Simulation summary

* SiOCH, modeled as methylated amorphous SiO$_{2}$ with 2.8 Si-CH$_{3}$ and 1.4 OH per nm², full inhibitor layer of butylphosphonic acid (bound by BuPO3H2 + OH* → PC4H10O3* + H2O), lateral cell area 1.45 nm², 0.7 molecules per square nanometre: r2SCAN+rVV10 (remark: another form might fill its gaps; one patch of a glass that a learned potential made; the slab may have a lower form) vacuum-aligned highest occupied level of the slab -7.03 eV, slab CBM position on the absolute (vacuum) energy scale -1.08 eV
* Cl-terminated Si(111), reaction GeH4(g) + Cl* → GeH3* + HCl(g) (exchange with a surface group; the two bonds swap partners) at a surface Si atom, slab area 1.15 nm² per cell: r2SCAN+rVV10 (remark: its k-points omit Γ, so the gap may be too wide) vacuum-aligned highest occupied eigenvalue of the initial slab -6.01 eV, vacuum-referenced LUMO level of the slab prior to the reaction -4.82 eV, ε$_{HOMO}$ of the product slab relative to the vacuum level after removal of any volatile product -5.83 eV
* amorphous HfO$_{2}$ with 6.7 OH/nm², inhibitor layer of hexanethiol (bound by HexSH + OH* → C6H13S* + H2O), lateral cell area 1.19 nm², 0.8 molecules per square nanometre: r2SCAN+rVV10 (remark: one patch of a glass that a learned potential made) vacuum-aligned highest occupied level of the slab -5.82 eV, slab CBM position on the absolute (vacuum) energy scale -1.49 eV
* H:Si(001)-2×1, reaction SnCl2(g) + H* → SnHCl2* (insertion in a surface bond) at a surface Ge atom next to Ge, slab area 2.36 nm² per cell: r2SCAN+rVV10 (remark: its k-points omit Γ, so the gap may be too wide) vacuum-aligned highest occupied eigenvalue of the initial slab -5.38 eV, vacuum-referenced LUMO level of the slab prior to the reaction -3.39 eV